At the DFT-PBEsol level, a silicon-for-phosphorus substitution (Si_P) (site 1 of 2) in CaFeP2O7 (P-1, No. 2) (substituted fraction x = 1/8) shows a lattice parameter a of 6.451 Å, a cell parameter along the b axis of 6.494 Å, a c of 6.553 Å, an average distance from the dopant site to its 4 nearest neighbors of 1.636 Å and a lattice volume change on a per-atom basis of 0.393 %.